Computed values

## gaseous CHF2CF2CH2F⁺, doublet, cation of: 1,1,2,2,3-pentafluoropropane
ωB97X-D3(BJ) results
shortest C–F bond distance: 1.289 angstrom
largest carbon–fluorine bond length: 1.360 angstrom
shortest C–H bond distance: 1.092 angstrom
largest carbon–hydrogen bond length: 1.100 angstrom
shortest C–C bond: 1.521 angstrom
length of the longest carbon–carbon bond: 2.050 angstrom

## pair of neutral Ar and Ti atoms in vacuum, most stable electronic state found within the spin-unrestricted approach
scalar-relativistic r2SCAN results
expectation value of the total spin-squared operator S² at r = 1.8 Å: 6.00
expectation value of the total spin-squared operator S² at r = 2 Å: 6.00
expectation value of the total spin-squared operator S² at r = 2.2 Å: 6.00
expectation value of the total spin-squared operator S² at r = 2.4 Å: 6.00
expectation value of the total spin-squared operator S² at r = 2.6 Å: 6.00
expectation value of the total spin-squared operator S² at r = 2.8 Å: 6.00

## a-SiO₂ (4.1 OH/nm²), reaction O-H* + Ru(EtCp)2 → O-Ru(EtCp)* + EtCpH (Ru(EtCp)2 = bis(ethylcyclopentadienyl)ruthenium) at a full inhibitor layer of butyl(dimethylamino)dimethylsilane (bound by SiMe2(nBu)(NMe2) + H* → SiC6H15* + C2H7N; 2.1 per nm²), less one molecule per cell,, A = 1.45 nm² per cell
HSE06-D3(BJ)//r2SCAN+rVV10 results
remark: not checked against measurements; one patch of a glass that a learned potential made; the separated products may be too high; the slab has a lower form
reaction energy including product desorption, relative to the separated reactants: 1.84 eV

## F_i in a-In-Zn-O (In:Zn = 5:1), electron chemical potential at the CBM, ½F₂ as the reservoir
HSE06 (relaxed in HSE06) results
remark: a learned potential made the glass; not checked against measurements
formation energy standard deviation among defect sites, charge -1: 0.27 eV